Simulation summary

We ran r²SCAN on monoclinic Pd6AgAu (No. 12) and found that its ⟨V_Bader⟩(Pd) is 15.3 Å3, its ⟨V_Bader⟩(Ag) is 14.9 Å3 and its ⟨V_Bader⟩(Au) is 17.2 Å3.

We ran r²SCAN on tetragonal MnGa2S4 (No. 111) and found that its effective mass of conduction electrons within the a–b plane is 0.30 m0 and its c-axis electron effective mass is 0.40 m0.